DFT results

r²SCAN run on BPt2Tm [P6222] finished: bulk modulus = 180 GPa
r²SCAN run on STi2Zr [Cmcm] finished: bulk modulus = 145 GPa
r2SCAN, harmonic run on TiMoN2 [P63/mmc] finished: lowest optical phonon at Γ (negative if imaginary) by r2SCAN = 108 cm⁻¹, highest phonon at Γ without the LO shift by r2SCAN = 566 cm⁻¹, lowest phonon among the waves that double the cell (negative if imaginary) by r2SCAN = 65 cm⁻¹, most imaginary phonon (negative, or 0 if there is none) by r2SCAN = 0 cm⁻¹, top of the phonon spectrum by r2SCAN = 566 cm⁻¹, mean phonon frequency by r2SCAN = 320 cm⁻¹
r2SCAN+rVV10 run on ordered Sn0.25Ge0.75Te (11-20) [R3m] finished: surface energy = 0.42 J/m2
the study of a defect (r2SCAN+rVV10, against HSE06's band edges) run on 1T-titanium disulfide, point defect Co_{i} finished: defect's formation energy in mid-gap, under the growth that favours it = -0.12 eV, interstitial's formation energy in mid-gap, from its element = -0.88 eV
r²SCAN run on Ag2GeHgSTe3 (010) [Cm] finished: adsorption energy of whole CH4 in r2SCAN = -0.12 eV
r²SCAN run on Mn5Co3 [Cmmm], (311) surface finished: surface energy = 2.42 J/m2
r²SCAN run on In4LaNi (112) [Cmcm] (remark: on (112), next to In, La and Ni) finished: barrier to splitting adsorbed N2 in r2SCAN = 1.78 eV, barrier to splitting gaseous N2 in r2SCAN = 0.94 eV, transition-state energy for splitting N2 in r2SCAN = 0.938 eV